crystal & symmetry & case & theory & remark & result \\
\hline
w-AlN & - & Al-on-N antisite (AlN), charge +3, spin 1/2, about C1 symmetry, nucleus: Al with 4 N at 1.87 to 1.91 Å, 4.68 Å from the atom with the most spin & PBEsol on HSE06 geometries & this charge is never the stable one & quadrupole coupling constant CQ(²⁷Al) -3.63 MHz; net spin within the atom's Voronoi cell 0.011 electrons \\
alpha-Al2O3 & R-3c & interstitial Al, charge -2, spin 1/2, about C3 symmetry, nucleus: Al with 3 O at 1.80 Å and 1 Al at 2.25 Å, part of the defect, 2.42 Å from the atom with the most spin & DFT-HSE06 & the state is in doubt & quadrupole coupling constant CQ(²⁷Al) -24.9 MHz; asymmetry parameter of the electric-field-gradient (EFG) tensor 0.00; net spin within the atom's Voronoi cell 0.311 electrons; spin-up minus spin-down s occupation in the atom's PAW sphere 0.047 electrons; PAW-sphere p spin population of the atom 0.102 electrons; Nd↑ − Nd↓ in the atom's PAW sphere 0.028 electrons \\